Computed values

1. tetragonal VTaSi2P2 (space group P4mm, tetragonal): PBEsol ΔH_f -0.66 eV/atom
2. ZnIn3AsTe4 (space group P1): r2SCAN+D4 ΔH_f -0.46 eV/atom
3. trigonal BiSnIn2Ni (space group P3m1, trigonal): r2SCAN ΔH_f 0.04 eV/atom
4. trigonal Zn2TlLa3 (space group P-3m1, trigonal): r2SCAN ΔH_f -0.39 eV/atom